{"compound": "a-In–Ga–Zn–O with cation ratio In:Ga:Zn = 1:2:1", "system": "Ga atom (with a share of the trapped electrons; neighbours O at 1.91, 1.91 and 1.95 Å; nearest metal Ga at 2.48 Å; 1.52 Å from the defect) at an O vacancy (charge 0; the missing O was bonded to 1 In and 2 Ga; nearest metals Ga at 1.5 Å, Ga at 1.8 Å, In at 2.9 Å, In at 2.9 Å and Zn at 3.2 Å)", "method": "DFT-r2SCAN", "remark": "a learned potential made the glass", "defect-induced increase in the s-electron population of the atom's sphere": 0.09}
{"compound": "fluorinated (110) surface of rutile SnO2 bearing 9.3 F atoms per nm²", "system": "reaction Sn(acnac)* + 3 F* → Sn vacancy + SnF3(acnac)(g) (acnac = 4-iminopent-2-en-2-olate) at a top Sn atom (originally bonded to 5 O and 1 F), 1.29 nm² cell", "method": "HSE06-D3(BJ)//r2SCAN+rVV10", "remark": "not checked against measurements; a state may be metastable; sensitive to the slab's thickness", "desorption energy of the volatile etch product [eV]": 5.05}
{"compound": "corundum (Al2O3)", "system": "substitutional gallium on the aluminum site complexed with an interstitial copper atom, charge +2, spin 1/2, about C1 symmetry, nucleus: O with 1 Cu at 1.90 Å, 3 Al at 1.90 to 2.09 Å and 1 Ga at 2.17 Å, 1.9 Å from the atom with the most spin", "method": "DD-PBE0 on HSE06 geometries", "¹⁷O isotropic hyperfine coupling constant [MHz]": -39.6, "anisotropic ¹⁷O hyperfine coupling constant b (A∥ = a + 2b) [MHz]": -15.7, "¹⁷O quadrupole coupling constant [MHz]": 2.53, "Voronoi atomic spin population ρ [electrons]": 0.081}
{"compound": "amorphous HfO2 with 6.7 OH per nm²", "system": "C atom (in C7H12HfNO; bonded to 3 H and N; one of 2 alike) of the adsorbed product of the step O-Hf(C5H5)(NMe2)2* + H2O → O-Hf(C5H5)(NMe2)(OH)* + HNMe2 (earlier: HfCp(NMe2)3 binds at O-H and loses NMe2 as HNMe2), coverage 0.84 per nm²", "method": "HSE06 ΔSCF on r2SCAN+rVV10 geometries", "remark": "its lab check passed, but had no case like this; one small patch, and a learned potential made the glass; the product may have lower forms", "C 1s core-level binding energy (CLBE, from the surface's pre-adsorption vacuum level, aligned to one measured peak) [eV]": 290.10}
{"compound": "cubic La2O3", "space_group": "Ia-3, #206", "system": "substitutional aluminum on the lanthanum site, on the 24d site with 6 O neighbours at a mean 2.45 Å", "method": "DFT-HSE06", "remark": "r2SCAN misplaces the host's 4f levels; a charge may not be stable; the host's gap may be too narrow", "(−1/−2) level relative to the valence band maximum [eV]": 4.77, "(−1/−2) level's depth below the conduction band minimum [eV]": 0.17}
{"compound": "hexagonal BN", "system": "substitutional silicon on the boron site, net spin 0 μB at charge +1 and 1 μB at charge 0", "method": "DFT-HSE06", "remark": "from an extrapolated curve; such values missed their lab check", "lattice relaxation energy in charge state 0, starting from the relaxed structure of charge state +1 [eV]": 2.26}
{"compound": "Aurivillius-phase SrBi2Ta2O9", "space_group": "Cmc21, #36", "system": "substitutional arsenic on the oxygen site, on the 8b site with 1 Ta neighbours at a mean 1.89 Å, with the pure elements as reservoirs", "method": "rev-vdW-DF2 with HSE06 band edges", "remark": "an unsure finite-size correction; not checked against measurements", "formation energy with the Fermi level at midgap [eV]": 0.78, "energetically most favorable charge state, Fermi level halfway between VBM and CBM [e]": 7}
{"compound": "a-In–Ga–Zn–O with cation ratio In:Ga:Zn = 3:1:1", "system": "H atom (of a hydroxyl; nearest O at 0.979 and 1.76 Å; its O has Zn at 2.05 Å (which has 5 O), In at 2.21 Å (5 O), In at 2.50 Å (7 O)) at interstitial H (charge -1; as a hydroxyl; nearest metals Zn at 2.6 Å, In at 2.9 Å, In at 2.9 Å, Ga at 3.0 Å and In at 3.1 Å)", "method": "HSE06 on r2SCAN geometries", "remark": "such values missed their lab check, which had only other elements; a learned potential made the glass; it may ionize in a larger cell; metals trap two of the electrons, and in HSE06 such forms are almost never as stable as charge +1", "nuclear quadrupole coupling constant C_Q of ²H [MHz]": 0.249, "ηQ": 0.02}
{"compound": "thermal ALD of Co on Co(0001) from CoH(PF3)4, then O2", "system": "doses: 10 Pa for 2 s then 100 Pa for 10 s, with 5 s purges", "method": "a mean-field microkinetic model on RPBE//rev-vdW-DF2 (worse than guessing on published processes)", "remark": "this model missed its lab check; no growth of Co, with solid Co3O4 favoured; that may be false, as this functional puts deposition too far uphill", "net areal density of Co atoms added per cycle at 100 °C [atoms/nm²]": 0.00, "net areal density of Co atoms added per cycle at 200 °C [atoms/nm²]": 0.00, "net areal density of Co atoms added per cycle at 300 °C [atoms/nm²]": 0.00, "net areal density of Co atoms added per cycle at 400 °C [atoms/nm²]": 0.00}
{"compound": "β-Ga2O3", "space_group": "C2/m", "system": "Li on Ga's site next to Si on Ga's site, charge 0, spin 1/2, on the Ga site with 4 O at a mean 1.84 Å and the Ga site with 4 O at a mean 1.84 Å, about C1 symmetry, nucleus: O with 2 Ga at 1.89 to 2.01 Å and 1 Li at 1.99 Å, with the most spin", "method": "PBEsol on HSE06 geometries", "¹⁷O isotropic hyperfine coupling constant [MHz]": -29.0, "anisotropic ¹⁷O hyperfine coupling constant b (A∥ = a + 2b) [MHz]": -91.4, "¹⁷O quadrupole coupling constant [MHz]": -7.17, "Voronoi atomic spin population ρ [electrons]": 0.605}
{"compound": "aqueous cleavage of the Sn-O bond of Sn(CH3)2(OH)-OSn(OH)2CH3 (a cluster model of a tin-oxo resist) by acid hydrolysis with H3O⁺", "system": "3 further explicit waters, etchant at 1 mol/L, hydrolysis", "method": "PBE0-D3(BJ)/SMD//B3LYP-D4", "remark": "this method missed its lab check; includes the metal's uptake of water; the metal may hold too few waters; forms with a further bridge, which can be much lower, were left out", "Gibbs free energy of association of the separated reactants into the reactant complex at 25 °C [kJ/mol]": -31.2, "free energy of the product complex with respect to the isolated reactants at 25 °C [kJ/mol]": -18.2}
{"compound": "isolated Co_ad on Ni(111) (biaxial tension, ε = 1.5%)", "method": "RPBE", "dTS(ad–Ni), shortest, lowest-barrier hop [Å]": 2.23, "transition-state height above the clean surface's topmost atom, for the lowest-barrier hop [Å]": 1.70, "atoms-in-molecules (AIM) charge at the saddle point of the minimum-barrier hop [e]": 0.17, "absolute Hirshfeld spin moment of the adatom at the saddle point of the easiest hop [μ_B]": 2.24}
{"compound": "wurtzite GaN", "space_group": "P63mc, #186", "system": "substitutional boron on the gallium site complexed with an interstitial beryllium atom, charge +2, Cs symmetry, local vibrational mode: the 12th highest of 13, shared by the defect's Be and B, in a phonon gap", "method": "DFT-r2SCAN", "kinetic energy distribution (KED) fraction for the Be atom in the defect": 0.34, "kinetic energy distribution (KED) fraction for the B atom in the defect": 0.17, "fraction of the mode's kinetic energy on one N atom 1.55 Å from the defect B atom": 0.10, "fraction of the mode's kinetic energy on one N atom 1.56 Å from the defect B atom": 0.09, "squared amplitude of the normalized mass-weighted eigenvector on a Ga atom 2.46 Å from the defect Be": 0.04, "squared amplitude of the normalized mass-weighted eigenvector on a Ga atom 2.45 Å from the defect Be": 0.04}
{"compound": "hydroxylated α-cristobalite SiO2(101) with 4.9 single silanols per nm²", "system": "reaction O-Ta(NMe2)4* + O → O-Ta(NMe2)3(NMeCH2)* + OH (hydrogen abstraction by a radical; following O-H* + Ta(NMe2)5 → O-Ta(NMe2)4* + HNMe2; the grafted Ta is bonded to one O of the surface), 1.63 nm² cell", "method": "r2SCAN+rVV10", "remark": "not checked against measurements", "energy of the separated products relative to the separated reactants, at the best site found [eV]": -0.73}
{"compound": "Ru(0001) (clean)", "system": "band of the antisymmetric W-F stretch of F bonded to Ru and W (one mode per cell) at the reacting site before the step WF4* → WF3* + F* (earlier: WF6 dissociates at its bond to F, then the fragment gives F to the face), 1.0 nm² cell", "method": "rev-vdW-DF2", "remark": "not checked against measurements", "surface-normal component of the infrared intensity per cell [km/mol]": 0.0}
{"compound": "cubic ZrC", "space_group": "Fm-3m, #225", "system": "In in solid solution, rich limits set by the pure elements or spontaneous vacancies, ignoring other compounds", "method": "optB86b-vdW on r2SCAN geometries", "remark": "the same calculation in r2SCAN missed its lab check", "activation energy for C-vacancy-mediated diffusion at equilibrium under Zr-rich conditions, referenced to the most stable site [eV]": 3.32, "activation energy for C-vacancy-mediated diffusion at equilibrium under C-rich conditions, referenced to the most stable site [eV]": 5.97}